{"formula": "NiCuIn3", "sg": "P3m1", "xc": "PBEsol+DMFT", "largest persistent d-electron local moment in the paramagnet [μB]": 0.030, "largest instantaneous d-shell magnetic moment [μB]": 0.933}
{"formula": "Mg2NbRh4In", "sg": "P4/mmm", "case": "Rh-site Ni (NiRh), 1 in 16", "xc": "DFT-HSE06", "N(E) within ~0.4 eV of EF [states/eV per atom]": 0.269}
{"formula": "Zr2MoN3", "sg": "C2/m", "case": "neutral N monovacancy (VN) (site 2 of 4), 36-atom cell, from the pure elements", "xc": "MACE-MPA-0 (machine-learned potential)", "formation energy [eV]": 1.7}
{"formula": "Cu3Sn", "sg": "P6_3/mmc", "case": "Cu-site Pb (PbCu), 1 in 18", "xc": "DFT-r2SCAN", "N(E) within ~0.4 eV of EF [states/eV per atom]": 0.254}
{"formula": "Hg2Zn4S5Se", "sg": "P3m1", "case": "Hg-site Ga (GaHg) (site 1 of 2), 1 in 6", "xc": "DFT-PBEsol", "remark": "doubtful", "energy of substitution [eV]": -0.4}
{"formula": "ScCrO4", "sg": "Cmcm", "case": "Mn substituting for Cr, 1 in 6", "xc": "r2SCAN+rVV10", "N(E) within ~0.4 eV of EF [states/eV per atom]": 0.276, "DOS spin polarization near EF [%]": 99.91, "net spin magnetic moment per cell [μB]": 7, "maximum atom-resolved spin moment [μB]": 1.506}
{"formula": "Ba4As2S", "sg": "Fd-3m", "xc": "DFT-HSE06", "calculated electronic band gap [eV]": 1.5}
{"formula": "MgSnPAs", "sg": "Cc", "case": "(010) face, 8.5 Å film", "xc": "DFT-PBEsol", "surface energy σ [J/m²]": 0.7}
{"formula": "La6SbTe3S2", "sg": "C2/m", "case": "(010) face, 19.6 Å film", "xc": "DFT-PBEsol", "N(E) within ~0.2 eV of EF [states/eV per atom]": 0.592}
{"formula": "YAuOSe", "sg": "Cmme", "case": "O-site H (HO), 1 in 8", "xc": "DFT-r2SCAN", "energy of substitution [eV]": 5.2}
{"formula": "Ag2Te2Se", "sg": "C2/m", "xc": "DFT-PBEsol", "N(E) within ~0.2 eV of EF [states/eV per atom]": 0.531}
{"formula": "Y2TeS", "sg": "P6_3/mmc", "case": "S-site N (NS), 1 in 8", "xc": "r2SCAN+SOC", "N(E) within ~0.4 eV of EF [states/eV per atom]": 0.297}
{"formula": "Sn2BO3Cl", "sg": "P321", "xc": "DFT-PBEsol", "me* [m_e]": 0.75}
{"formula": "ZrPd2Sb", "sg": "P6_3/mmc", "case": "neutral Pd monovacancy (VPd), 32-atom cell, from the pure elements", "xc": "DFT-PBEsol", "formation energy [eV]": 1.1}
{"formula": "Nb8Ge", "sg": "Fmmm", "xc": "r2SCAN+rVV10", "volume per atom [A^3/atom]": 18}
{"formula": "La3Ta2N6", "sg": "I4/mmm", "case": "(101) face, 11.9 Å film", "xc": "r2SCAN+SOC", "workfunction [eV]": 2.4}